Simulation summary

* RuB(100) slab (Immm), film thickness 4.3 Å: HSE06 mean density of states in a window of roughly ±0.2 eV centred on E_F 0.260 states/eV per atom
* Ag8As(100) slab (I4/mmm), film thickness 13.0 Å: HSE06 mean density of states in a window of roughly ±0.2 eV centred on E_F 0.294 states/eV per atom
* BaPt4Si4(001) slab (I4/m), film thickness 9.2 Å: PBEsol mean density of states in a window of roughly ±0.2 eV centred on E_F 0.351 states/eV per atom
* Ir4Ni (I4/m): vdW-DF-cx mean density of states in a window of roughly ±0.2 eV centred on E_F 1.259 states/eV per atom
* B20 PdAl(110) slab, film thickness 6.9 Å: r2SCAN mean density of states in a window of roughly ±0.2 eV centred on E_F 0.405 states/eV per atom
* CaAgCuSi2 (I-4m2): r2SCAN mean density of states in a window of roughly ±0.2 eV centred on E_F 0.272 states/eV per atom
* LaYGeSe (R3m), (11-20) surface, 8.4 Å film: WC mean density of states in a window of roughly ±0.2 eV centred on E_F 0.562 states/eV per atom
* CaSbF6 (R-3): PBEsol (remark: doubtful: the cells may differ in a second way, such as a distortion that only some of them made, so their differences needn't come from the stated change) mean density of states in a window of roughly ±0.2 eV centred on E_F 0.568 states/eV per atom
* LaRhPdP2, (100) surface slab, approximately 8 Å thick, indexed in the ordered unit cell, with Nd on the outermost La sites: PBEsol mean density of states in a window of roughly ±0.2 eV centred on E_F 0.959 states/eV per atom, spin polarisation of the electronic states near the Fermi level 37.53 %, maximum spin magnetic moment on a single atom 3.276 μB
* Np2Rh2In (P4/mbm), (100) surface, 3.7 Å film: HSE06 mean density of states in a window of roughly ±0.2 eV centred on E_F 0.469 states/eV per atom, spin polarisation of the electronic states near the Fermi level -4.87 %, maximum spin magnetic moment on a single atom 3.617 μB
* TaZn3(0001) slab (P6_3/mmc), film thickness 6.7 Å: vdW-DF3-opt1 mean density of states in a window of roughly ±0.2 eV centred on E_F 0.955 states/eV per atom
* TaRh2Zn (I4/mmm), (100) surface, 10.2 Å film: BLYP mean density of states in a window of roughly ±0.2 eV centred on E_F 0.739 states/eV per atom
* Ba2TiMnSe6, (10-10) surface slab, with a thickness of about 12 Å: LDA (remark: not the ground state) mean density of states in a window of roughly ±0.2 eV centred on E_F 0.315 states/eV per atom, spin polarisation of the electronic states near the Fermi level -5.26 %, maximum spin magnetic moment on a single atom 2.548 μB
* Ti3Ru3Ni2Al2(010) slab (Amm2), film thickness 8.3 Å: HSEsol mean density of states in a window of roughly ±0.2 eV centred on E_F 0.480 states/eV per atom
* Hf2ZrC2N(11-20) slab (P-3m1), film thickness 8.1 Å: PBEsol mean density of states in a window of roughly ±0.2 eV centred on E_F 0.275 states/eV per atom
* Sr2Pt2Al3(001) slab (C2/m), film thickness 6.5 Å: r²SCAN+SOC (remark: doubtful) mean density of states in a window of roughly ±0.2 eV centred on E_F 0.716 states/eV per atom